{"formula": "ordered Sn₀.₅Ge₀.₂₅Si₀.₂₅", "sg": "P-3m1", "xc": "DFT (PBEsol)", "elastic modulus C33 [GPa]": 115.7, "elastic modulus C44 [GPa]": 23.21, "isotropic Poisson ratio (VRH)": 0.316, "Vickers hardness H_V from an empirical formula [GPa]": 3.311, "longitudinal wave velocity of the polycrystalline aggregate [km/s]": 4.004, "transverse wave speed c_T in a polycrystalline solid [km/s]": 2.076}
{"formula": "Sc3GeTe2", "sg": "C2/c", "case": "Si substituting for Ge, 1 in 6", "xc": "DFT (LDA)", "remark": "doubtful: it includes the strain energy of another functional's geometry", "substitution energy E_sub [eV]": 0.38}
{"formula": "Sn₂GeSi₁₁", "sg": "Cm", "case": "substitutional Pb impurity at the Sn site (Pb_Sn) (site 1 of 2), 1 in 6", "xc": "OFR2", "remark": "doubtful: it includes the strain energy of another functional's geometry", "substitution energy E_sub [eV]": 0.75}
{"formula": "Fe4IrAl5", "sg": "P4/mmm", "case": "(110) surface, 6.1 Å film", "xc": "DFT (PBEsol)", "surface formation energy [J/m²]": 2.37}